Simulation summary

When TiNb3Sn2B2 (space group P3m1) is calculated with r2SCAN, the imaginary part of the interband dielectric function at 0.5 eV is 33, the imaginary part of the interband dielectric function at 0.75 eV is 33, the imaginary part of the interband dielectric function at 1 eV is 29, the imaginary part of the interband dielectric function at 1.25 eV is 23, the imaginary part of the interband dielectric function at 1.5 eV is 18 and the imaginary part of the interband dielectric function at 2 eV is 16.